DFT results

| compound | space group | case | method | remark | result |
|---|---|---|---|---|---|
| AgHg$_2$InSe$_4$ | I$\bar{4}$2m, no. 121 | - | PET-MAD-S 1.6 (machine-learned potential) | - | volume 28.9 Å³/atom |
| BaHfSe$_3$(001) | Cmcm, no. 63 | 13.0 Å film | BEEF-vdW | doubtful: it includes the strain energy of another functional's geometry | surface energy 0.40 J/m2 |
| BaCuSbSe$_3$(010) | P2$_1$/m, no. 11 | 4.1 Å film | PBEsol | - | surface energy 0.37 J/m2 |
| CaAu$_2$Zn$_5$ | Immm, no. 71 | neutral carbon interstitial defect, 24-atom cell | HSE06 | - | density of states within about 0.4 eV of the Fermi level 0.287 states/eV per atom |
| ordered Ga$_{0.6}$Al$_{0.4}$P$_{0.2}$As$_{0.8}$ | Cm, no. 8 | - | TM | - | hole mass (harmonic mean over directions) 0.215 m_e |
| BaSnBi$_2$ | Cmcm, no. 63 | - | HSE06 | doubtful: it includes the strain energy of another functional's geometry | formation energy -0.45 eV/atom |
| Hf4O | C2/c | - | HSE06 | - | density of states within about 0.4 eV of the Fermi level 0.402 states/eV per atom |
| Ag$_6$SnSb | Pmm2, no. 25 | - | PET-OMat-S (machine-learned potential) | - | energy of mixing from Ag3Sn and Ag3Sb in the Pmmn structure -4.004 meV/atom |
| Sr$_2$Rh$_3$PtGa$_4$ | P$\bar{4}$m2, no. 115 | neutral vacant gallium site (site 2 of 3), 30-atom cell, from the pure elements | r2SCAN | - | formation energy 2.09 eV |
| ordered Cd$_{0.6}$Hg$_{0.4}$S$_{0.8}$Te$_{0.2}$ | Imm2, no. 44 | - | PBEsol | - | calculated gap between filled and empty levels 0.000 eV |
| Ruddlesden-Popper Ba$_2$ZrO$_4$ | I4/mmm, no. 139 | rubidium substitutional on barium, 1 in 10 | PBEsol | - | calculated widest gap near the Fermi level 3.125 eV; calculated gap between filled and empty levels 0.000 eV |
| ZrCoSi(010) | Pnma, no. 62 | 3.8 Å film | PBEsol | - | surface energy 2.56 J/m2 |
| AuIn$_2$ | I4/mcm, no. 140 | - | PBEsol | - | bulk modulus 79 GPa |
| TiIrRh | P2/c | - | r2SCAN | - | volume 14.4 Å³/atom |
| CuAg2O | C2/m | - | PBEsol | - | longitudinal speed of sound in a polycrystal 4.337 km/s; transverse speed of sound in a polycrystal 1.926 km/s; elastic Debye temperature 272.9 K |
| Cd$_7$S$_2$Te$_5$ | R3m, no. 160 | neutral vacant cadmium site (site 3 of 7), 42-atom cell | HISS | doubtful: the moment doesn't fit the electron count, so bands are partly filled on this k-mesh | calculated widest gap near the Fermi level 0.811 eV; calculated gap between filled and empty levels 0.000 eV; net spin moment of the cell 0.703 μB; largest spin moment on one atom 0.134 μB |
| Ga₂SSeTe | Cm | - | HSE12s | - | calculated widest gap near the Fermi level 1.538 eV; calculated gap between filled and empty levels 1.538 eV |
| In$_5$Al$_2$SiSb$_6$ | P1, no. 1 | middle pair | PBEsol | - | calculated widest gap near the Fermi level 0.262 eV; calculated gap between filled and empty levels 0.000 eV |
| SrCuZn$_2$Ga | Imm2, no. 44 | - | PET-MAD-S 1.6 (machine-learned potential) | - | volume 19.3 Å³/atom |
| FeCo3Pt4 | I4/mmm | neutral Pt-on-Fe antisite, 32-atom cell, from the pure elements | PBEsol | - | formation energy 0.47 eV |
| FrPbF$_3$ | R3c, no. 161 | tin substitutional on lead, 1 in 6 | HSE06 | - | calculated widest gap near the Fermi level 4.406 eV; calculated gap between filled and empty levels 4.406 eV |
| Nb3Si2 | P4/mbm | - | vdW-DF-cx | - | density of states within about 0.4 eV of the Fermi level 0.602 states/eV per atom |
| Cu3Au-type VPt$_3$ | - | hafnium substitutional on platinum, 1 in 24 | PBEsol | - | substitution energy -0.82 eV |
| BaIn$_4$Sb$_2$ | C2/m, no. 12 | - | PBEsol | without LO-TO splitting | highest zone-center phonon 152 cm-1 |
| Y$_2$Zn$_3$Ge | Fmmm, no. 69 | neutral neon interstitial defect, 36-atom cell | r2SCAN | - | density of states within about 0.4 eV of the Fermi level 0.432 states/eV per atom |
| Ni$_7$Au$_2$ | P$\bar{3}$1m, no. 162 | iron substitutional on nickel (next to 6 Au and 6 Ni), 1 in 21 | r2SCAN | - | substitution energy -0.29 eV |
| TlInTiF6 | Cm | (010) surface, 12.1 Å film | PBEsol | - | surface energy 0.10 J/m2 |
| L10 VIr | P4/mmm | (101) surface, 13.1 Å film | MS-PBEl | - | work function 4.42 eV |
| Ti3Fe2Pd | - | (110) film, about 8 Å thick (on the ordered crystal's own axes), with Ru for the outermost Fe | AM05 | - | calculated band gap 0.00 eV |
| NbTi$_5$C$_6$ | P$\bar{3}$m1, no. 164 | tungsten substitutional on titanium (site 1 of 3), 1 in 20 | vdW-DF | doubtful: it includes the strain energy of another functional's geometry | substitution energy 1.24 eV |
| GeBi$_2$S$_2$Te$_2$ | R3m, no. 160 | nanosheet, 1 layer | rVV10 | doubtful | ionization potential 4.84 eV |
| Sc$_3$AsTe$_3$ | P2$_1$/m, no. 11 | antimony substitutional on arsenic, 1 in 4 | HSE06 | - | substitution energy 0.98 eV |